We ran r2SCAN on H_i in OsAl (Pm-3m, cubic) (most favorable position, H surrounded by 2 Os and 2 Al atoms) and found that its vibrational energy ħω of H in the fixed host (lowest of three modes) is 126 meV, its vibrational energy ħω of H in the fixed host (middle of three modes) is 141 meV and its vibrational energy ħω of H in the fixed host (highest of three modes) is 235 meV.

When H diffusing interstitially in platinum (Fm-3m, cubic) (H in 6-fold Pt coordination at the rate-determining saddle point for three-dimensional diffusion) is calculated with r2SCAN (remark: run without spin, though r2SCAN would give the crystal moments), the vibrational energy ħω of H in the fixed host (lower of two modes across the path) is 86 meV and the vibrational energy ħω of H in the fixed host (higher of two modes across the path) is 100 meV.

We ran r2SCAN on H at a vacancy trap on the Ti sublattice of Ti2AlC (P63/mmc, hexagonal) (H adjacent to 3 Ti, after one Al hops from its regular site into the Ti vacancy) and found that its vibrational energy ħω of H in the fixed host (lowest of three modes) is 123 meV, its vibrational energy ħω of H in the fixed host (middle of three modes) is 138 meV and its vibrational energy ħω of H in the fixed host (highest of three modes) is 139 meV.

When H bound to a monovacancy in tungsten (Pm-3n, cubic) (lowest-energy W site, H coordinated by 4 W) is calculated with r2SCAN, the vibrational energy ħω of H in the fixed host (lowest of three modes) is 48 meV, the vibrational energy ħω of H in the fixed host (middle of three modes) is 122 meV and the vibrational energy ħω of H in the fixed host (highest of three modes) is 126 meV.